Calculated properties

Pd-Co-Sn compound PdCoSn4 [P4/mmm]
functional: r²SCAN
V/N: 21.0 A^3/atom